- NbI3Br (C2/m): rVV10 heat of formation -0.95 eV per atom